Calculated properties

Within PBEsol, WIrGe2 (space group #225) (remark: without LO-TO splitting) is found to have a top zone-centre optical mode of 210 cm⁻¹.
Within PBEsol, zincblende SiGe (biaxial ε∥ = +1%, (001) plane) is found to have a mass density of 3.891 g/cc, an average nearest-neighbour interatomic distance of 2.408 angstrom, a shortest center-to-vertex distance in the Ge coordination polyhedron of 2.408 angstrom, a distance from germanium to the furthest atom in its first coordination sphere of 2.408 angstrom and a relative change in the (001) interplanar spacing of -0.761 %.
Within PBEsol, RhCu (space group #59) is found to have an electronic DOS in a window of about ±0.2 eV centered on the Fermi energy of 1.317 states/eV per atom, a Fermi velocity averaged over the Fermi surface of 2.411 10⁵ m/s, a Drude plasma energy ħω_p averaged over directions of 5.076 eV and a bulk resistivity × MFP, directional mean of 6.544 10⁻¹⁶ Ω m².
B2 YZn (uniaxial [001] strain of -3%) was studied in PBEsol, where its lowest zone-centre optic mode frequency (negative when imaginary) equals 148.6 cm⁻¹.
Within PBEsol, rhombohedral potassium niobate (remark: doubtful) is found to have a harmonic average of the effective mass of holes over crystal directions of 1.586 m_0.
wurtzite zinc sulfide (space group #186) was studied in PBEsol, where its length of lattice vector a equals 3.781 angstrom, its cell parameter along the c axis equals 6.206 angstrom, its mass density equals 4.212 g/cc, its average nearest-neighbour interatomic distance equals 2.318 angstrom, its shortest center-to-vertex distance in the S coordination polyhedron equals 2.318 angstrom and its distance from sulfur to the furthest atom in its first coordination sphere equals 2.322 angstrom. Experimentally, it has a = 3.85, c = 6.29 Å (wurtzite) and a density of 4.09 g/cm³ (wurtzite 2H, X-ray density).
Within PET-OMAD-S (machine-learned potential), LiYS2 (space group R-3m) is found to have a second-order elastic constant C44 of 23.02 GPa, a Poisson's ratio (Voigt–Reuss–Hill average) of 0.247, a longitudinal wave velocity of the polycrystalline aggregate of 5.229 km s⁻¹, an isotropic aggregate VS of 3.032 km s⁻¹ and an elastic Debye temperature θD of 371.6 K.
Within PBEsol, LaPt5 (space group #191) (lattice fixed to that of LaZn5) is found to have an average nearest-neighbour interatomic distance of 2.688 angstrom and a d_avg (Pt site to first-shell neighbours) of 2.631 angstrom.
B2 TaW was studied in PBEsol, where its mean atomic volume equals 16 Å3/atom.
TaRhAl2 (space group P4/mmm) was studied in PET-OMat-S (machine-learned potential), where its bulk modulus B0 equals 169 GPa.
Within PBEsol, half-Heusler YNiSb (biaxial ε∥ = +3.6%, (001) plane) is found to have a lowest zone-centre optic mode frequency (negative when imaginary) of 144.6 cm⁻¹.
NbMoRuC (space group #187) was studied in PBEsol, where its bulk modulus B0 equals 277 GPa.